Compound & Case & Theory & Remark & Result \\
\hline
SiO$_{2}$ (amorphous, dried, strained and exposed Si, free OH: 1.4/nm²) & surface O atom (bonded to Cl of the adsorbate; 1.3 Å above the adsorbate-free surface's top heavy atom) beside reacted ClF3 (split into ClFO (with O from the slab, with no bond to the surface) and 2 × F (on Si)), surface coverage 0.69 nm⁻² & PBEsol ΔSCF on r2SCAN+rVV10 geometries & its lab check passed, but had no case like this; one small patch, and a learned potential made the glass; the surface is metastable, as it has a lower form; other products may be lower; less sure, as electrons probably drifted into a level that the hole pulls down & O 1s binding energy (referenced to the vacuum level of the adsorbate-free surface, calibrated to one measured line) 539.76 eV; O 1s binding energy shift relative to the substrate peak 1.58 eV \\
amorphous HfO$_{2}$ with 6.7 OH groups/nm² & surface O atom (bonded to 2 Hf; accepting an H bond from N; 1.4 Å below the adsorbate-free surface's top heavy atom) beside reacted Sn(NMe2)4 (turned into C8H25N4Sn (with H from the slab, on Hf and O)), surface coverage 0.84 nm⁻² & PBEsol ΔSCF on r2SCAN+rVV10 geometries & its lab check passed, but had no case like this; one small patch, and a learned potential made the glass; other products may be lower & O 1s binding energy (referenced to the vacuum level of the adsorbate-free surface, calibrated to one measured line) 534.34 eV; O 1s binding energy shift relative to the substrate peak -0.17 eV \\
TiN(001)–monoclinic HfO$_{2}$(010)–TiN(001) sandwich structure & O atom (bonded to 1 Ti at 2.02 Å and 2 Hf at 2.02 to 2.09 Å; 2.7 Å from the defect's centre; 2.0 Å into the monoclinic HfO2(010) from the electrode's outer plane) at C on O's site (2.2 Å into the monoclinic HfO2(010) from the electrode's outer plane) in a stack & r2SCAN ΔSCF & atoms' shifts narrowly missed their lab check; one small model of the interface; the stack has a lower, rebuilt form; includes a wider rearrangement of the stack; the oxide's binding energies are probably too high & O 1s core-level binding energy referenced to E$_{F}$ and calibrated against one experimental peak 530.38 eV \\
hydroxylated alpha-phase Al$_{2}$O$_{3}$ (0001) with 15.3 × 10¹⁴ bridging OH groups per cm² & surface O atom (bonded to 2 Al, and to Hf of the adsorbate; accepting an H bond from O; level with the adsorbate-free surface's top heavy atom) beside the adsorbed product of the step O-HfCl3* + H2O → O-HfCl2(OH)* + HCl (earlier: HfCl4 binds at O-H and loses Cl as HCl), surface coverage 0.73 nm⁻² & HSE06 ΔSCF on r2SCAN+rVV10 geometries & its lab check passed, but had no case like this; the product may have lower forms & O 1s binding energy (referenced to the vacuum level of the adsorbate-free surface, calibrated to one measured line) 534.05 eV; O 1s binding energy shift relative to the substrate peak -0.10 eV \\
bare a-InGaZnO$_{4}$ & O atom (bonded to H and C, and to Zn of the surface; donating an H bond to O) of intact adsorbed MeOH, surface coverage 0.86 nm⁻² & PBEsol ΔSCF on r2SCAN+rVV10 geometries & its lab check passed, but had no case like this; one small patch, and a learned potential made the glass & O 1s binding energy (referenced to the vacuum level of the adsorbate-free surface, calibrated to one measured line) 539.05 eV; O 1s binding energy shift relative to the substrate peak 2.96 eV \\